First-principles data

* YAgSeS in P3m1, (0001) biaxial strain, ε = +1%: r²SCAN lowest optical phonon at the zone centre (negative if imaginary) 12.20 cm⁻¹, mean electronic relative permittivity 6.598, long-wavelength refractive index (mean over directions) 2.569, birefringence (extraordinary less ordinary index) -0.039
* ScC3O6H3 in R3m: GGA-PBEsol lowest optical phonon at the zone centre (negative if imaginary) 147.8 cm⁻¹, mean electronic relative permittivity 3.668, long-wavelength refractive index (mean over directions) 1.915, birefringence (extraordinary less ordinary index) -0.037
* Y2AgC (yttrium silver carbide) in R-3m: MACE-MPA-0 (machine-learned potential) lowest optical phonon at the zone centre (negative if imaginary) 66.69 cm⁻¹
* intermetallic HfTiZn in P4/nmm: r²SCAN lowest optical phonon at the zone centre (negative if imaginary) 55.95 cm⁻¹
* magnesium carbodiimide in R-3m, -3% [11-20] uniaxial strain: GGA-PBEsol lowest optical phonon at the zone centre (negative if imaginary) 252.9 cm⁻¹, mean lattice thermal conductivity at 300 K 26.09 W/(m K), lattice thermal conductivity across the c axis at 300 K 24.82 W/(m K), mean lattice thermal conductivity at 300 K with a single isotope of each element 26.90 W/(m K)
* AtCl3 in Cmc21: PET-MAD-S 1.6+D3(BJ) (machine-learned potential) (remark: doubtful: it relaxed to a cell whose proportions differ from the given one's by over 8%) lowest optical phonon at the zone centre (negative if imaginary) 36.51 cm⁻¹
* Sr6Ag3AlSn2 in C2, +2% uniaxial strain along [001]: GGA-PBEsol lowest optical phonon at the zone centre (negative if imaginary) 39.09 cm⁻¹
* BaInGa3 in I-4m2, +3% biaxial strain in the (001) plane, other dimensions held: GGA-PBEsol lowest optical phonon at the zone centre (negative if imaginary) 49.74 cm⁻¹
* intermetallic HfPt2Ga in P63/mmc, lattice fixed to that of TiPt2Ga: HSE06 lowest optical phonon at the zone centre (negative if imaginary) 69.56 cm⁻¹
* LaTi2SnC (lanthanum titanium tin carbide) in P4/mmm: PET-OMat-S (machine-learned potential) lowest optical phonon at the zone centre (negative if imaginary) -71.94 cm⁻¹
* Cs2WO2S2 in C2/c, -0.75% biaxial strain in the (001) plane: GGA-PBEsol lowest optical phonon at the zone centre (negative if imaginary) 23.88 cm⁻¹, mean electronic relative permittivity 3.368, long-wavelength refractive index (mean over directions) 1.835
* NaYSeTe in I212121: r²SCAN lowest optical phonon at the zone centre (negative if imaginary) 57.78 cm⁻¹, mean electronic relative permittivity 5.005, long-wavelength refractive index (mean over directions) 2.237
* Ra2SeF2 in I4/mmm: PET-MAD-S 1.6 (machine-learned potential) lowest optical phonon at the zone centre (negative if imaginary) 42.21 cm⁻¹
* CoRhF6 (cobalt rhodium fluoride) in R-3: PET-OMat-S (machine-learned potential) lowest optical phonon at the zone centre (negative if imaginary) 120.5 cm⁻¹
* InGa5NPBi4 in Pmm2: MACE-MPA-0 (machine-learned potential) lowest optical phonon at the zone centre (negative if imaginary) 32.47 cm⁻¹
* Rh3AsP in I212121, (100) biaxial strain, ε = +1.6%: GGA-PBEsol lowest optical phonon at the zone centre (negative if imaginary) -76.33 cm⁻¹
* In4GaPAs4 in Imm2, -2.4% uniaxial strain along [010], other dimensions held: r²SCAN lowest optical phonon at the zone centre (negative if imaginary) 44.24 cm⁻¹
* CdGeSe2 in P4/mmm: r²SCAN lowest optical phonon at the zone centre (negative if imaginary) -123.7 cm⁻¹
* La3Y3Zn3AlSn2 in Imm2: GGA-PBEsol lowest optical phonon at the zone centre (negative if imaginary) 37.64 cm⁻¹
* Ir2Si (iridium silicide) in P-62m: PET-OMat-S (machine-learned potential) lowest optical phonon at the zone centre (negative if imaginary) 22.33 cm⁻¹
* BiPSe2I2 in Pm: rVV10 lowest optical phonon at the zone centre (negative if imaginary) -96.01 cm⁻¹
* Mn2PtGe (manganese platinum germanide) in P4/mmm, under uniaxial strain of -3.6% in the [100] direction, other dimensions fixed: HSE12 lowest optical phonon at the zone centre (negative if imaginary) 98.31 cm⁻¹
* W2TiSiC4 in P3m1: PET-MAD-S 1.6 (machine-learned potential) lowest optical phonon at the zone centre (negative if imaginary) 67.32 cm⁻¹
* ordered KCuSe0.25S0.75 in Imm2, (010) biaxial strain, ε = +1.2%: r²SCAN lowest optical phonon at the zone centre (negative if imaginary) 59.90 cm⁻¹
* fluorite-type strontium dibromide: GGA-PBEsol lowest optical phonon at the zone centre (negative if imaginary) 107.4 cm⁻¹, mean lattice thermal conductivity at 300 K 1.583 W/(m K), mean lattice thermal conductivity at 300 K with a single isotope of each element 1.586 W/(m K)
* Ba2Bi2O2S3 in C2/m, (100) biaxial strain, ε = -1.5%: r²SCAN lowest optical phonon at the zone centre (negative if imaginary) 46.24 cm⁻¹, mean electronic relative permittivity 6.879, long-wavelength refractive index (mean over directions) 2.623
* intermetallic TiPd2 in I4/mmm: r²SCAN lowest optical phonon at the zone centre (negative if imaginary) 137.5 cm⁻¹
* TaPd2 in Immm, -0.75% uniaxial strain along [001]: HSE06 lowest optical phonon at the zone centre (negative if imaginary) 122.1 cm⁻¹
* intermetallic Ir2CuZn3 in Cmmm, lattice fixed to that of Ir2AuZn3: GGA-PBEsol lowest optical phonon at the zone centre (negative if imaginary) 44.33 cm⁻¹
* diindium trioxide in C2/m, under uniaxial strain of +3% in the [100] direction, other dimensions fixed: GGA-PBEsol lowest optical phonon at the zone centre (negative if imaginary) 56.68 cm⁻¹
* CaHfO3 in R-3: GGA-PBEsol lowest optical phonon at the zone centre (negative if imaginary) 121.8 cm⁻¹, mean electronic relative permittivity 4.007, long-wavelength refractive index (mean over directions) 2.002, birefringence (extraordinary less ordinary index) -0.116
* Lu2C3N6 in R32, (10-10) biaxial strain, ε = +2.25%: r²SCAN lowest optical phonon at the zone centre (negative if imaginary) 94.82 cm⁻¹, mean electronic relative permittivity 3.685, long-wavelength refractive index (mean over directions) 1.920